Compound  Symmetry  System  Theory  Result
Sn2CGe  P63mc, no. 186  (10-10) in-plane biaxial strain of -1.2%  LDA+SOC  density of states within about 0.2 eV of the Fermi level 0.190 states/eV per atom
Pt2AuCu  P4mm, no. 99  -  r2SCAN meta-GGA  volume 15 Å³/atom
Cd4SSe2Te  P-4m2, no. 115  -  GGA-PBEsol  lowest optical phonon at the zone centre (negative if imaginary) 31.79 cm⁻¹
Y2Se3  R-3c  -  GGA-PBEsol  long-wavelength refractive index (mean over directions) 2.728; birefringence (extraordinary less ordinary index) 0.005